PBEsol predicts that RbBrF₂ [#194] (remark: without LO-TO splitting) has a highest Γ-point phonon frequency of 508 1/cm. MACE-MPA-0 (machine-learned potential) gives SrGeP [#129] a wavenumber of the lowest-lying optical phonon at the Brillouin zone centre (negative if imaginary) of 18.77 1/cm. LDA gives SrMgZnAl₂ [#44] a formation energy from the elements of -0.24 eV/atom. HSE06 predicts that ordered In₀.₂₅Al₀.₇₅N [#38] (+3% biaxial strain in the (001) plane, other dimensions held) has a theoretical VBM–CBM gap of 2.91 eV. r2SCAN+rVV10+SOC gives Mg₂Pb₂SnS₅ [#160] (-2.4% uniaxial strain along [0001]) an average volume per atom of 22.1 Å³ per atom. PET-OMAD-S (machine-learned potential) predicts that ScHfAuZn [#99] has a B0 of 109 GPa. optPBE-vdW predicts that cubic perovskite barium metasilicate [#221] has a Voigt-Reuss-Hill Poisson ratio ν_VRH of 0.220, a polycrystalline longitudinal sound velocity of 7.372 km/s, a polycrystalline transverse sound velocity of 4.417 km/s and a Debye temperature ΘD from the average sound velocity of 649.6 K. r2SCAN+D3(BJ) predicts that InAl₃P₃Bi [#156] has an average volume per atom of 24.0 Å³ per atom. HSE06 gives IrCuZnAl [#119] (on the lattice of IrCuZnGa) a theoretical VBM–CBM gap of 0.00 eV. PET-OMat-S (machine-learned potential) gives ZrGeSiN₄ [#74] a B0 of 201 GPa. LDA predicts that LaZnAs [#194] has a D(E) averaged from about 0.2 eV below to about 0.2 eV above EF of 0.291 states/eV per atom. PBEsol predicts that In2Al2P3As [P-4m2] (+1.5% uniaxial strain along [110]) has a strain-induced change in total energy of 1.124 meV per atom and a σ (uniaxial, tension positive) of 1.047 GPa. HSE06 gives Pb₂ZnSn₃S₆ [#12] an average volume per atom of 24.6 Å³ per atom. HSE06 predicts that CsK3Ag2Sb2 [Pm] has an average volume per atom of 37.2 Å³ per atom. r2SCAN+rVV10 gives SnSO [#18] a wavenumber of the lowest-lying optical phonon at the Brillouin zone centre (negative if imaginary) of 51.02 1/cm. mBEEF predicts that K₂Na₂OSe [#99] (+0.8% biaxial strain in the (100) plane) has an average volume per atom of 22.7 Å³ per atom.